Simulation summary

## Al2O3 (R-3c, #167), (01-12) cleavage through a layer of substitutional Si on Al sites, corundum-type structure, 2.05 Si per nm² or 1 per 2 primitive cells of the plane, neutral cell, cut between atomic planes 1.35 Å apart, with O outermost on both sides
r2SCAN meta-GGA results
tensile stress across the cleavage plane when rigidly opened by 2.2 Å: 3.46 GPa